Calculated properties

In-Ga-Zn oxide (amorphous, 1:3:6 metal atomic ratio), Zn atom (bonded to 3 O and 1 H; to 4 O without the defect; 1.78 Å from the defect) at an O vacancy holding two H (charge +2; as one H on metal and a hydroxyl; the missing O was bonded to 1 Ga and 3 Zn; nearest metals Ga at 1.7 Å, Zn at 2.0 Å, Zn at 2.1 Å, Zn at 2.4 Å and Ga at 3.3 Å)
functional: HSE06 on r2SCAN geometries
remark: such values missed their lab check; a learned potential made the glass; includes a lasting rearrangement of the glass; the sign means little, as η is near 1
⁶⁷Zn NMR quadrupolar coupling parameter C_Q: 29.0 MHz

In-Ga-Zn oxide (amorphous, 4:2:3 metal atomic ratio), Zn atom (bonded to 4 O; 3.24 Å from the defect) at interstitial H (charge -1; as a hydroxyl; nearest metals Zn at 2.5 Å, Zn at 2.5 Å, In at 2.6 Å, In at 2.9 Å and In at 3.0 Å)
functional: HSE06 on r2SCAN geometries
remark: such values missed their lab check; a learned potential made the glass; it may ionize in a larger cell; metals trap two of the electrons, and in HSE06 such forms are almost never as stable as charge +1
⁶⁷Zn NMR quadrupolar coupling parameter C_Q: -11.4 MHz

In-Ga-Zn oxide (amorphous, 1:3:2 metal atomic ratio), Zn atom (bonded to 5 O at 1.94 to 2.41 Å), defect-free, quenched sample 2
functional: LAK on r2SCAN geometries
remark: such values missed their lab check; a learned potential made the glass
⁶⁷Zn NMR quadrupolar coupling parameter C_Q: 27.2 MHz

amorphous-phase InGaZnO4, Zn atom (bonded to 5 O; 3.02 Å from the defect) at an O vacancy holding one H (charge +1; as H on metal; the missing O was bonded to 3 In and 1 Zn; nearest metals Zn at 1.8 Å, In at 2.2 Å, In at 2.3 Å, In at 2.5 Å and Zn at 3.0 Å)
functional: HSE06 on r2SCAN geometries
remark: such values missed their lab check; a learned potential made the glass
⁶⁷Zn NMR quadrupolar coupling parameter C_Q: 17.7 MHz

amorphous In-Ga-Zn oxide (In:Ga:Zn = 2:1:1), Zn atom (bonded to 4 O at 1.94 to 2.07 Å), defect-free, quenched sample 4
functional: LAK on r2SCAN geometries
remark: such values missed their lab check; a learned potential made the glass
⁶⁷Zn NMR quadrupolar coupling parameter C_Q: -20.0 MHz

In-Ga-Zn oxide (amorphous, 1:1:4 metal atomic ratio), Zn atom (bonded to 5 O; 2.99 Å from the defect) at interstitial H (charge -1; as a hydroxyl; nearest metals Zn at 2.5 Å, In at 2.5 Å, Zn at 2.6 Å, Zn at 2.6 Å and In at 2.7 Å)
functional: r²SCAN
remark: such values missed their lab check; a learned potential made the glass; it may ionize in a larger cell; metals trap two of the electrons, and in HSE06 such forms are almost never as stable as charge +1; includes a lasting rearrangement of the glass; the sign means little, as η is near 1
⁶⁷Zn NMR quadrupolar coupling parameter C_Q: 20.7 MHz
electric field gradient asymmetry parameter: 0.96

In-Ga-Zn oxide (amorphous, 3:1:2 metal atomic ratio), Zn atom (bonded to 5 O at 1.96 to 2.32 Å), defect-free, quenched sample 7
functional: HSE06 on r2SCAN geometries
remark: such values missed their lab check; a learned potential made the glass
⁶⁷Zn NMR quadrupolar coupling parameter C_Q: -17.1 MHz

In-Ga-Zn oxide (amorphous, 2:1:3 metal atomic ratio), Zn atom (bonded to 4 O; 3.85 Å from the defect) at an O vacancy (charge +2; the missing O was bonded to 1 In, 1 Ga and 2 Zn; nearest metals Zn at 2.1 Å, Zn at 2.1 Å, In at 2.4 Å, Ga at 2.6 Å and In at 3.0 Å)
functional: HSE06 on r2SCAN geometries
remark: such values missed their lab check; a learned potential made the glass
⁶⁷Zn NMR quadrupolar coupling parameter C_Q: 9.1 MHz